CdMg₂₈O₃₂SnZn₂ (No. 139) / r2SCANh / volume: 9.7 Å³/atom
B₂Fe₃ (No. 127) / DFT (r2SCAN) / volume: 8.8 Å³/atom
Al₂C₂NbTi₃ (No. 166), spin-restricted / DFT (r2SCAN) / volume: 14.1 Å³/atom
Te₅Zr (No. 63) / r2SCAN+D4 / density: 5.86 g/cm³ / states at Fermi level: 0.024 per eV per atom; vs experimental value: density 6.079 g/cm³ (298 K, pycnometry)
Ag₂BaMg₉(312) surface (No. 141) / DFT (r2SCAN) / surface energy: 0.84 J/m2
Ti3Co5 (Cmmm) / DFT (r2SCAN) / density: 7.23 g/cm³ / energy above competing phases: 28 meV/atom / cohesive energy: 4.99 eV/atom / states at Fermi level: 0.45 per eV per atom
NbMo2Tc (Pmmm), no spin / DFT (r2SCAN) / volume: 15.8 Å³/atom
Al₂GeMgN₄ (No. 121) / G0W0@r2SCAN, before the exciton / calculated band gap by G0W0, before the exciton: 5.41 eV
Al₇CoO₃₂W₈ (No. 8) / r2SCAN+U / density: 7.79 g/cm³ / energy above competing phases: 30 meV/atom
Pb2Te5 (P1) / HSE06 with spin-orbit coupling where it matters, at 300 K / density-of-states mass of the holes in HSE06: 0.59 mₑ
Li₂N₂Th (No. 164) / hybrid DFT (HSE06) / calculated band gap: 3.28 eV
CoNbRu(110) surface (No. 107) / DFT (r2SCAN) / surface energy: 2.40 J/m2
Al₃Fe₇(112̄) surface (No. 12) / DFT (r2SCAN) / work function: 4.75 eV
Al₁₈BiMn₈Ni₉ (No. 12) / DFT (r2SCAN) / shear modulus: 61 GPa / Young's modulus: 156 GPa
CsCl-type PtZr(110) surface / DFT (r2SCAN) / work function: 3.70 eV
SiVZr (No. 129) / DFT (r2SCAN) / formation energy: -0.81 eV/atom
GaMn₂Pt₅ (No. 55) / DFT (r2SCAN) / density: 16.14 g/cm³ / energy above competing phases: -27 meV/atom / cohesive energy: 5.37 eV/atom / states at Fermi level: 0.36 per eV per atom
LiNdO₆Ti₂ (No. 26) / hybrid DFT (HSE06) / volume: 11.2 Å³/atom
MgGeP2 (I-42d) / r2SCAN+rVV10 / calculated band gap: 1.65 eV; vs experimental value: MgGeP2 (sphalerite, F-43m): band gap 2.0 eV
B₄TbW (No. 55) / DFT (r2SCAN) / volume: 10.6 Å³/atom
CHfNSc (No. 160) / DFT (r2SCAN) / shear modulus: 172 GPa / Young's modulus: 410 GPa
GeNbTe₆(201) surface (No. 12) / r2SCAN+D4 / surface energy: 0.21 J/m2
TaSe4 (P4/mcc) / DFT-PBEsol / formation energy: -0.55 eV/atom
Lu2AgAl3 (R-3m) / DFT (r2SCAN) / density: 7.74 g/cm³ / energy above competing phases: 9 meV/atom / cohesive energy: 4.19 eV/atom / states at Fermi level: 0.52 per eV per atom